First-principles data

Cu3SbS4 in Pmn21, #31, cadmium incorporated on the antimony sublattice, 1 out of 4 by WC → density of states N(E) averaged over approximately EF ± 0.4 eV 0.454 states/eV per atom
La8P4S3 in C2/m by r2SCAN+D4 → density of states N(E) averaged over approximately EF ± 0.4 eV 0.541 states/eV per atom
TaW3S5Se3 in Cm, #8, neutral sulfur monovacancy (site 5 of 5), 24-atom simulation cell by r2SCAN+SOC → density of states N(E) averaged over approximately EF ± 0.4 eV 0.299 states/eV per atom
Pd5AuIn6 in P2/m by DFT (PBEsol) → density of states N(E) averaged over approximately EF ± 0.4 eV 0.311 states/eV per atom
eta-Ti4Cu2O, zirconium incorporated on the titanium sublattice (6-fold site), 1 out of 16 by DFT (PBEsol) → density of states N(E) averaged over approximately EF ± 0.4 eV 0.879 states/eV per atom, electron spin polarization in an energy window around EF -2.21 %, M_tot per cell 1.35 μ_B, largest local spin magnetic moment μ_spin 0.085 μ_B
L12 ZrAl3 in Pm-3m by rVV10 → density of states N(E) averaged over approximately EF ± 0.4 eV 0.455 states/eV per atom
Hf5Si3 in P63/mcm, Sb substituting for Si, 1 in 12 by SCAN → density of states N(E) averaged over approximately EF ± 0.4 eV 0.482 states/eV per atom
Ti6Ir7Al16 in Fm-3m, #225, neutral iridium monovacancy (site 2 of 2), 29-atom simulation cell by HISS+SOC → density of states N(E) averaged over approximately EF ± 0.4 eV 0.298 states/eV per atom
Cr4GeC2As in P-6m2 by OFR2 → density of states N(E) averaged over approximately EF ± 0.4 eV 0.830 states/eV per atom, electron spin polarization in an energy window around EF 19.79 %, largest local spin magnetic moment μ_spin 1.249 μ_B
ZrMoS4 in P-3m1, #164, bromine incorporated on the sulfur sublattice (site 4 of 4), 1 out of 32 by r2SCAN+rVV10 → density of states N(E) averaged over approximately EF ± 0.4 eV 0.301 states/eV per atom
La2Pt6PdB in R-3m, #166, barium incorporated on the lanthanum sublattice, 1 out of 8 by DFT (r2SCAN) → density of states N(E) averaged over approximately EF ± 0.4 eV 0.497 states/eV per atom
PtSeTe in P3m1, #156, iron incorporated on the platinum sublattice (site 2 of 4), with 25% iron by OFR2 → density of states N(E) averaged over approximately EF ± 0.4 eV 0.514 states/eV per atom, electron spin polarization in an energy window around EF -10.91 %, M_tot per cell 3 μ_B, largest local spin magnetic moment μ_spin 2.836 μ_B